Compound, Case, Theory, Remark, Result
(001)-cut slab of θ-Al2O3 (C2/m) with 6 cationic layers and vacuum on both sides, "indexed on a 11.8 × 2.9 × 5.6 Å cell, 2×1 cell, with 1 × (O replaced by 2 F) on each face per 34 Å² cell", r2SCAN+rVV10, not checked against measurements; the k-mesh can miss a band edge, VBM depth below the mean vacuum level of the two faces 7.25 eV; average electron affinity (EA) of the top and bottom surfaces 3.33 eV; calculated energy band gap (counting any surface states) 3.93 eV
vacuum-separated Hf0.5Zr0.5O2 (011) slab containing 6 cation planes and constructed from the non-centrosymmetric orthorhombic structure (space group Pca2_1), "polarization along the c axis, alternating Hf/Zr layers, OH⁻ added to the positive side and H⁺ to the negative side, 1 of each per 37 Å² surface cell", r2SCAN+rVV10, not checked against measurements; sensitive to the arrangement of H; the k-mesh can miss a band edge, ionization energy (IE) of the surface toward which the polarization points 6.83 eV; E_vac − E_VBM at the negative polar surface 5.73 eV; EA (positive polar face) 2.96 eV; EA (negative polar face) 1.85 eV; calculated energy band gap (counting any surface states) 3.88 eV
vacuum-separated ZrO2 (110) slab containing 8 cation planes and constructed from the non-centrosymmetric orthorhombic structure (space group Pca2_1), "polar axis: c, adsorbed HCl: 3 per face, cell area: 37 Å²", r2SCAN+rVV10, not checked against measurements; sensitive to the arrangement of H; the k-mesh can miss a band edge, VBM depth below the mean vacuum level of the two faces 8.22 eV; average electron affinity (EA) of the top and bottom surfaces 4.23 eV; calculated energy band gap (counting any surface states) 3.99 eV
"antipolar o-HfO2 (010) film (Pbca, freestanding, 6 cation layers thick)", "planes indexed in a 10.0 × 5.2 × 5.0 Å lattice, strained by -3% along both in-plane axes, bare surfaces", one-shot HSE06 on r2SCAN+rVV10 orbitals and geometries, not checked against measurements; the k-mesh can miss a band edge, VBM depth below the mean vacuum level of the two faces 8.73 eV; average electron affinity (EA) of the top and bottom surfaces 3.08 eV; calculated energy band gap (counting any surface states) 5.65 eV
unsupported (110) slab of rutile GeO2 (space group P42/mnm) containing 2 cation layers, unpassivated, HSE06 on r2SCAN+rVV10 geometries, not checked against measurements; the k-mesh can miss a band edge, VBM depth below the mean vacuum level of the two faces 9.34 eV; average electron affinity (EA) of the top and bottom surfaces 5.62 eV; calculated energy band gap (counting any surface states) 3.72 eV
free-standing (01-11) film of 6 cation layers cut from hexagonal (P-3m1) La2O3, "planes indexed in a 3.9 × 3.9 × 6.1 Å lattice, strained by -2% along both in-plane axes, bare surfaces", r2SCAN+rVV10, not checked against measurements; the k-mesh can miss a band edge, VBM depth below the mean vacuum level of the two faces 5.19 eV; average electron affinity (EA) of the top and bottom surfaces 1.25 eV; calculated energy band gap (counting any surface states) 3.94 eV
unsupported (100) slab of rutile TiO2 (space group P42/mnm) containing 10 cation layers, unpassivated, r2SCAN+rVV10, the same calculation in HSE06 missed its lab check; the k-mesh can miss a band edge, ionization energy from the bulk VBM at the surface with the higher vacuum level 7.75 eV; ionisation energy from the bulk band edge (face with the lower vacuum level) 7.72 eV
"a free-standing (11-20) film of 3 cation layers cut from α (corundum, R-3c) Ga2O3", "indexed on a 5.0 × 5.0 × 13.4 Å cell, bare", one-shot HSE06 on r2SCAN+rVV10 orbitals and geometries, this method missed its lab check; it may have no barrier to the lower form; only metastable; the k-mesh can miss a band edge, E_vac − E_VBM(bulk) averaged over both surfaces 9.45 eV